Computed values

| Crystal | Case | Functional | Remark | Shortest Co-Co bond distance [Å] | Upper end of the Co–Co bond-length range [Å] | Length of the Co-S bond to the adsorbed species [Å] |
|---|---|---|---|---|---|---|
| pristine Co(0001) | surface Co atom (bonded to 9 Co, and to S of the adsorbate; 0.1 Å above the adsorbate-free surface's top heavy atom) beside intact adsorbed thiophene, θ = 1.19 nm⁻² | r2SCAN+rVV10 | at best metastable, as a reacted form is lower | 2.42 | 2.55 | 2.25 |